An O atom (bonded to H and C; donating an H bond to O) of intact adsorbed hexafluoroacetylacetone (enol) on amorphous InGaZnO4 surface at a coverage of 6.9 OH per nm² (surface coverage 0.86 nm⁻²) was studied in HSE06 ΔSCF on r2SCAN+rVV10 geometries (remark: not checked against measurements; one small patch, and a learned potential made the glass; the surface is metastable, as it has a lower form; at best metastable, as a reacted form is lower; a bond of the surface opens), where its core-level O 1s binding-energy shift (relative to O bonded to H and C in gaseous Hhfac) equals -2.48 eV.
Within HSE06 ΔSCF on r2SCAN+rVV10 geometries, an O atom (in Cl3H2HfO2Y; bonded to Hf and Y) of the adsorbed product of the step Y-O-H* + HfCl4 → Y-O-HfCl3* + HCl (earlier: YCp3 binds at O-H and loses Cp as CpH, then H2O replaces the grafted group's Cp with OH, releasing CpH (twice)) on α-cristobalite SiO2(101) slab with single (Q3) silanols at a coverage of 4.9 nm⁻² (surface coverage 0.61 nm⁻²) (remark: not checked against measurements; one OH had gained or lost an atom beforehand, which the equation doesn't show; the product may have lower forms) is found to have a ΔE_B(O 1s) relative to O bound to 2 H in H2O(g) of -3.74 eV.